Computed values

DFT (r2SCAN) gives Na3 Pu2 S6 U1 in C2/m, no. 12 a magnetic moment of 1.08 μB/atom.
r2SCAN+rVV10 gives Nb2 Se2 Te4 W1 in R3m, no. 160 a magnetic moment of 0.00 μB/atom.
DFT (r2SCAN) gives Fe4 Ni3 Si1 in Immm, no. 71 a magnetic moment of 1.62 μB/atom.
DFT (r2SCAN) gives Al3 Ta2 Ti3 in Immm, no. 71 a magnetic moment of 0.00 μB/atom.